First-principles data

## Pt_Ti defect 5.1 Å beneath the Si/Ti-terminated (0001) surface of Ti<sub>5</sub>Si<sub>3</sub>
rev-vdW-DF2 results
h_Pt above the clean-surface top atomic plane: -5.08 Å
shift of Pt from its lattice site: 0.08 Å
shortest Pt–Si distance: 2.57 Å
shortest Pt–Ti distance: 3.08 Å
partial charge on Pt from Bader analysis: -1.30 e
Δr<sub>max</sub> (host atoms): 0.09 Å

## Pt in place of one Ti atom 3.1 Å below the Si/Ti-terminated TiSi(210) surface, axes b < c < a
rev-vdW-DF2 results
h_Pt above the clean-surface top atomic plane: -2.69 Å
shift of Pt from its lattice site: 0.47 Å
shortest Pt–Si distance: 2.53 Å
shortest Pt–Ti distance: 2.73 Å
partial charge on Pt from Bader analysis: -1.11 e
Δr<sub>max</sub> (host atoms): 0.30 Å